Calculated properties

| Compound | Symmetry | Method | Result |
|---|---|---|---|
| Y₃AlSe₆ | Cmc2₁, No. 36 | r2SCAN+rVV10 | theoretical band gap 2.13 eV |
| ScFe₃C | Pm3̄m, No. 221 | r²SCAN | heat of formation 0.00 eV/atom |
| Cu₂GeTe₄ | I4̄2m, No. 121 | r2SCAN+rVV10 | intensity reflection coefficient at 450 nm 28 %; intensity reflection coefficient at 550 nm 20 %; intensity reflection coefficient at 633 nm 26 %; intensity reflection coefficient at 650 nm 27 % |
| AgGa₃Al₆ | Cmc2₁, No. 36 | r²SCAN | real relative permittivity (n² − k²) at 633 nm -42; imaginary part of the relative permittivity at 633 nm 27 |
| GdNiC₂ | Amm2, No. 38 | r²SCAN | heat of formation -0.39 eV/atom |
| MoRu₃ | Pmmn, No. 59 | r²SCAN | real relative permittivity (n² − k²) at 633 nm 1.9; imaginary part of the relative permittivity at 633 nm 41 |
| C₁₈H₁₈N₂O | P2₁, No. 4 | r2SCAN+rVV10 | avg. Bader charge (C) 0.13 e; avg. Bader charge (H) 0.07 e; avg. Bader charge (O) -1.21 e; avg. Bader charge (N) -1.18 e |
| Pt6SnBi | P4/mmm | r²SCAN | elastic stiffness C11 242 GPa; elastic stiffness C12 169 GPa; elastic stiffness C13 175 GPa; elastic stiffness C33 241 GPa; elastic stiffness C44 43.5 GPa; elastic stiffness C66 32.6 GPa |
| C₃H₃N₃O₂ | P2₁/c, No. 14 | HSE06 | theoretical lowest direct bandgap 3.39 eV; bandgap calculated with spin–orbit coupling (SOC) 3.38 eV |
| Zr₄SiN₂ | Cmcm, No. 63 | r²SCAN | per-atom electron population of the occupied Zr(4d) states 2.8; barycentre of the filled part of the Zr 4d band referenced to the Fermi energy -2.80 eV; per-atom electron population of the occupied Si(3p) states 3.0; barycentre of the filled part of the Si 3p band referenced to the Fermi energy -3.10 eV; per-atom electron population of the occupied N(2p) states 4.1; barycentre of the filled part of the N 2p band referenced to the Fermi energy -4.94 eV |
| KAgPuSe3 | Cmcm | r2SCAN+rVV10 | net magnetic moment μ 0.00 μB/atom |
| Ca6Al7O16F | I-42d | r²SCAN | energy separation ΔE to the next valence band 0.00 eV |
| NaLiBa2Br6 | P21/c | r2SCAN+rVV10 | heat of formation -2.23 eV/atom |
| KPt₂Se₃ | R3̄m, No. 166 | HSE06 | theoretical band gap 1.56 eV |
| Au₄SnSb | C2/m, No. 12 | r²SCAN | ρλ figure of merit along the worst transport axis 11.3 ×10⁻¹⁶ Ω m² |
| C₁₀H₁₉Cl₂N₅O₂ | P1̄, No. 2 | r2SCAN+rVV10 | shortest H–N bond length 1.02 Å; shortest C–H bond length 1.08 Å; shortest C–O bond length 1.23 Å; C–C nearest-neighbor distance 1.37 Å; shortest H–Cl bond length 2.08 Å |